Computed values

HSE06@PBE run on GaSe (P-6m2), sheet, 4 layers finished: electron affinity (EA) = 3.79 eV [expt.: GaSe (phase not stated): electron affinity 3.35 eV]
hybrid DFT (HSE06) run on ordered CdSe0.5Te0.5 (P3m1), bismuth-on-tellurium substitution (BiTe), on 1 of 9 sublattice sites finished: highest spin moment of any atom = 0.258 μB
DFT (PBEsol) run on trinickel tellurate (R3), gallium-on-nickel substitution (GaNi) (site 3 of 3), on 1 of 12 sublattice sites finished: lattice parameter a = 5.087 angstrom, lattice parameter c = 13.77 angstrom, average of the 6 shortest interatomic distances from the doping site = 2.022 angstrom, volume change per atom = 0.902 %
DFT (PBEsol) run on AlInGa4P4As2 (Cm), (010) surface, 11.9 Å film finished: theoretical minimum direct energy gap = 1.336 eV
DFT (PBEsol) run on Hf4AgCu (C2/m), (100) surface, 17.0 Å film finished: mean NN distance = 2.837 angstrom, slab thickness between the outermost nuclei = 14.87 angstrom, shortest interatomic distance = 2.756 angstrom
PET-MAD-S 1.6+D3(BJ) (machine-learned potential) run on Ba2PbHfO6 (Fm-3m), antimony-on-lead substitution (SbPb), on 1 of 4 sublattice sites finished: substitutional energy = -2.30 eV
rev-vdW-DF2 run on Sn2SSe3 (Pm) (remark: doubtful) finished: average electron effective mass = 0.28 m₀
vdW-DF-cx run on MgI2O6 (P3), neutral interstitial lithium (Li_i), 27-atom cell, μi = μi(pure element) (remark: doubtful: it includes the strain energy of another functional's geometry) finished: formation energy = -2.39 eV
SCAN run on ordered Hf0.5Ti0.5WO4 (P1) (remark: doubtful: it includes the strain energy of another functional's geometry) finished: mixing energy relative to HfWO4 and TiWO4 in the Pc structure = 3.129 meV atom⁻¹
r2SCAN+rVV10 run on platinum disulphide (P-3m1), 2D slab, 1L finished: electron affinity (EA) = 4.64 eV
SCAN run on ordered CdS0.5Se0.5 (R3m), neutral sulfur-on-selenium antisite (SSe) (site 2 of 2), 32-atom cell, μi = μi(pure element) (remark: doubtful: it includes the strain energy of another functional's geometry) finished: formation energy = -0.15 eV
DFT (PBEsol) run on ordered In0.5Ga0.5Sb(11-20) surface (P3m1), t_film = 4.5 Å finished: mean NN distance = 2.647 angstrom, slab thickness between the outermost nuclei = 3.022 angstrom, shortest interatomic distance = 2.604 angstrom